DFT results

the reaction SiBrCl2* → SiBrCl* + Cl* on Si-terminated tetragonal MoSi2(112) | optB88-vdW//rev-vdW-DF2 (remark: the same calculation in rev-vdW-DF2 missed its lab check; the saddle is mainly another motion than the bond's breaking) | transition-state energy relative to the adsorbed reactant: 0.28 eV
the reaction Ru(C2H5)Cp(CO)2* → RuCp(CO)2* + C2H5* on Ru(10-15) | optB88-vdW//rev-vdW-DF2 (remark: the same calculation in rev-vdW-DF2 missed its lab check) | transition-state energy relative to the adsorbed reactant: 1.02 eV | transition-state energy referenced to the vapour-phase reactant: -2.31 eV
reaction Al(N(CH3)2)2(acac)* → Al(N(CH3)2)2* + acac* on Al-terminated RuAl(100), acac: acetylacetonate | rev-vdW-DF2 (remark: this method missed its lab check) | transition-state energy relative to the adsorbed reactant: 1.73 eV | transition-state energy referenced to the vapour-phase reactant: -1.66 eV
the reaction CHCC* → CH* + C2* on Co/Si-terminated CoSi2(110) | RPBE//rev-vdW-DF2 | transition-state energy relative to the adsorbed reactant: 1.61 eV
Ni(CH2CHCH2)2* → Ni(CH2CHCH2)(CH2CHCH)* + H* on the Si-terminated NiSi2(111) surface | rev-vdW-DF2 (remark: this method missed its lab check) | transition-state energy relative to the adsorbed reactant: 1.34 eV | transition-state energy referenced to the vapour-phase reactant: -1.55 eV
the reaction CH2NC* → CH2* + CN* on Si-terminated IrSi(011) (axes b < a < c) | RPBE//rev-vdW-DF2 | transition-state energy relative to the adsorbed reactant: 1.47 eV
reaction Al(iPr-amd)I* → AlI* + iPr-amd* on Al/Co-terminated CoAl(110), iPr-amd: N,N'-diisopropylacetamidinate | r2SCAN+rVV10//rev-vdW-DF2 (remark: the same calculation in rev-vdW-DF2 missed its lab check; a bond is so stretched that an adsorbate may be little more than its pieces; the program warned about an electronic state; the barrier may be far too high, as the path may not begin at the reactant's lowest pose; the slab's lower magnetic state isn't used) | transition-state energy relative to the adsorbed reactant: 1.66 eV
H-transfer step from adsorbed HN(CH3)2 to the Ir(111) surface, HN(CH3)2* → CH3NHCH2* + H* | rev-vdW-DF2 (remark: this method missed its lab check) | transition-state energy relative to the adsorbed reactant: 0.77 eV | transition-state energy referenced to the vapour-phase reactant: -0.79 eV
F-transfer step from adsorbed CF3C(O)CC(O)O to the Cu(111) surface, CF3C(O)CC(O)O* → CF2C(O)CC(O)O* + F* | RPBE//rev-vdW-DF2 | transition-state energy relative to the adsorbed reactant: 1.04 eV
reaction Hf(N(CH3)2)2(NH)* → Hf(N(CH3)2)2* + NH* on Hf/N-terminated HfN(100) | optB88-vdW//rev-vdW-DF2 (remark: the same calculation in rev-vdW-DF2 missed its lab check; the program warned about an electronic state) | transition-state energy relative to the adsorbed reactant: 1.95 eV
the reaction N2H4* → 2 NH2* on Rh(111) precovered with 3.0 CH2CHCH2 per nm², 1.01 nm² cell | RPBE//rev-vdW-DF2 | transition-state energy relative to the adsorbed reactant: 0.53 eV | reverse activation energy relative to the separately adsorbed products: 1.57 eV | change in apparent activation energy relative to the clean surface, both measured from the gas phase: 0.83 eV
reaction tmm* → CH2C(CH)CH2* + H* on Si-terminated tetragonal WSi2(112), tmm: trimethylenemethane | rev-vdW-DF2 (remark: this method missed its lab check) | transition-state energy relative to the adsorbed reactant: 1.27 eV